Task: estimate the r²SCAN with HSE06 band edges + a polaron self-interaction correction result for Bi on Zn's site in zinc-blende ZnSe (F-43m) (remark: spin-orbit coupling matters here, and is left out; the host's gap may be too narrow).
Answer: transition level above valence band (+1/0) 1.91 eV and transition level below conduction band (+1/0) 0.51 eV

Q: What does HSE06 give for a Ni substitutional in germanium-I (lowest-energy structure taken separately for each charge) (remark: the spin is unsure)?
A: The transition level above valence band (0/-1) is 0.14 eV, the pressure coefficient of the transition level's height above the valence band (0/-1) is 2 meV/GPa and the pressure coefficient of the transition level's depth below the conduction band (0/-1) is 49 meV/GPa.
Experiment gives Ge (Fd-3m) a defect level above the valence band of 0.2 eV (for Ni, acceptor, singly charged A-).

Q: What does DD-RSH-CAM give for Mn at an interstitial site in ordered Ga<sub>0.125</sub>Al<sub>0.875</sub>N (Cm) (atomically ordered alloy) (remark: a lower state may be missing; less sure for a partly filled d or f shell; a charge may not be stable; this method missed its lab check)?
A: The transition level above valence band (+4/+3) is 0.18 eV, the transition level below conduction band (+4/+3) is 5.80 eV, the transition level above valence band (0/-1) is 5.46 eV, the transition level below conduction band (0/-1) is 0.53 eV, the transition level above valence band (-1/-2) is 5.55 eV and the transition level below conduction band (-1/-2) is 0.44 eV.

Q: What does rev-vdW-DF2 give for Al_Mo+V_S defect complex in free-standing 2H-MoS<sub>2</sub> single layer (remark: such values missed their lab check)?
A: The transition level above valence band (-1/-2) is 2.15 eV, the transition level below conduction band (-1/-2) is -0.42 eV and the transition level relative to the vacuum level (-1/-2) is -4.01 eV.

Q: What does DD-r²SCAN give for a Ca–Zr defect pair (Ca<sub>Y</sub>–Zr<sub>Y</sub>) in bixbyite yttrium(III) oxide (lowest-energy structure taken separately for each charge) (remark: not checked against measurements)?
A: The transition level above valence band (0/-1) is 6.19 eV, the pressure coefficient of the transition level's height above the valence band (0/-1) is 17 meV/GPa and the pressure coefficient of the transition level's depth below the conduction band (0/-1) is 12 meV/GPa.

Task: estimate the HSE06 result for a C–vacancy defect pair (C<sub>O</sub>–V<sub>O</sub>) in quartz (silicon dioxide) (P3<sub>2</sub>21) (total spin moment of 1 μB in the +1 charge state and 2 μB in the 0 charge state) (remark: the spin is unsure).
Answer: transition level above valence band (+1/0) 3.73 eV and transition level below conduction band (+1/0) 4.09 eV

Task: estimate the HSE06 result for a Be–N defect pair (Be<sub>C</sub>–N<sub>C</sub>) in diamond (carbon) (lowest-energy structure taken separately for each charge).
Answer: transition level above valence band (+1/0) 0.17 eV, pressure coefficient of the transition level's height above the valence band (+1/0) -2 meV/GPa and pressure coefficient of the transition level's depth below the conduction band (+1/0) 7 meV/GPa

Task: estimate the HISS result for N on O's site in HfZrO4 (Pc) (on the O site with 2 Hf + 1 Zr neighbours at a mean 2.11 Å, net spin 1 μB at charge +2 and 0 μB at charge +1, in a metastable form at charge +2) (remark: this method missed its lab check).
Answer: transition level above valence band (+2/+1) 2.19 eV and transition level below conduction band (+2/+1) 4.30 eV